wurtzite GaN (P63mc), Li on Ga's site next to Zn on Ga's site, charge -1, spin 1, about Cs symmetry, nucleus: Zn with 4 N at 2.00 to 2.03 Å, part of the defect, 3.29 Å from the atom with the most spin | r²SCAN on HSE06 geometries | quadrupole coupling eQVzz/h of ⁶⁷Zn 13.4 MHz | net spin on the atom (in its Voronoi cell) 0.027 electrons
wurtzite ZnO (P63mc), Ag on Zn's site next to Na on Zn's site, charge -1, spin 1/2, about Cs symmetry, nucleus: Zn with 4 O at 1.92 to 1.98 Å, 3.11 Å from the atom with the most spin, mean of 2 alike | r²SCAN on HSE06 geometries (remark: sensitive to the k-mesh) | quadrupole coupling eQVzz/h of ⁶⁷Zn -10.9 MHz | net spin on the atom (in its Voronoi cell) 0.005 electrons
alpha-aluminum(III) oxide (R-3c), Zn–vacancy complex (ZnAl–VO), charge +2, spin 1/2, about C1 symmetry, nucleus: Zn with 5 O at 1.90 to 2.01 Å, part of the defect, 2.0 Å from the atom with the most spin | HSE06 hybrid DFT | quadrupole coupling eQVzz/h of ⁶⁷Zn 7.34 MHz | field-gradient asymmetry η 0.40 | net spin on the atom (in its Voronoi cell) 0.118 electrons | net s spin on the atom (in its PAW sphere) -0.026 electrons | net p spin on the atom (in its PAW sphere) -0.022 electrons | net d spin on the atom (in its PAW sphere) 0.175 electrons